First-principles data

r²SCAN gives IrAsP (space group P2_1/c, monoclinic) an electron Fröhlich parameter α_e of 0.312, a conduction-band polaron binding energy of 12 meV, a polaronic electron mass of 1.1 m_e, a hole polaron coupling constant (Froehlich alpha) of 0.188, a hole polaron binding energy of 7.1 meV and a hole-polaron mass m_pol of 0.38 m_e.